Calculated properties

[G0W0@r2SCAN (with r2SCAN's spin-orbit coupling added)] orthorhombic ScSe₅TlZr [Cmcm]: theoretical least direct gap by G0W0 with spin-orbit coupling = 1.46 eV, theoretical excess of the least direct gap over the band gap by G0W0 with spin-orbit coupling = 0.02 eV
[r²SCAN] monoclinic barium hexathiohypodiphosphate (Ba₂P₂S₆) [P2₁/c]: bulk modulus = 26 GPa
[HSE] tetragonal AlNaTe₂ [I4/mcm]: theoretical least direct gap = 2.07 eV, density = 4.34 g/cm³, energy above competing phases = 14 meV/atom
[r²SCAN] Gd3(BO3)2(OH)3 [Cc]: volume = 9.9 Å³ per atom
[r²SCAN] monoclinic S₂Sc₄Te₃ [C2/m]: density = 4.58 g/cm³, energy above competing phases = 84 meV/atom, cohesive energy = 4.88 eV/atom, states at Fermi level = 0.48 per eV per atom
[r²SCAN] Sc4AgIn3 [P4/mmm], neutral Sc vacancy: change of the net moment by a vacancy = 1.32 μB
[r²SCAN] Zr6Ga2C [P21/c] (remark: the magnetic order is undecided): net moment = 0.12 μB per atom
[r²SCAN] BaPd2Ga3 [P6/mmm]: density = 7.82 g/cm³, energy above competing phases = 101 meV/atom, cohesive energy = 3.71 eV/atom, states at Fermi level = 0.56 per eV per atom